First-principles data

We ran an optimally tuned hybrid on chalcopyrite beryllium silicon nitride and found that its computed band gap E<sub>g</sub> is 5.71 eV.
When ScFeSi<sub>3</sub> in I4mm is calculated with DFT (r2SCAN), the magnetic moment per atom is 0.00 Bohr magnetons per atom.